DFT results

formula & symmetry & case & method & remark & ionization potential [eV] \\
\hline
VPO5 & P4/nmm & sheet, 2 layers & r2SCAN+D3(BJ) & - & 8.0 \\
SbSeCl & P6$_3$mc & 2D sheet, number of layers: 1 & SCAN & doubtful & 6.8 \\
ordered Cd$_{0.75}$Zn$_{0.25}$S$_{0.75}$Te$_{0.25}$(010) & Cm & film thickness 6.2 Å & HSE & - & 6.4 \\
FeSeS(001) & P2$_1$3 & film thickness 11.0 Å & HSE12 & - & 6.3 \\